## O vacancy with added H and F near the interface of monoclinic HfO2(001) on amorphous SiO2, 0.2 Å into the monoclinic HfO2 from interface 1
DFT-r2SCAN results
remark: one site in one model; shallow levels aren't counted; includes a wider rearrangement of the stack
thermodynamically stable charge state at E_F = E_VBM of monoclinic HfO₂: 2 e
defect charge state favoured when the Fermi level sits at the conduction-band minimum of m-HfO₂: -2 e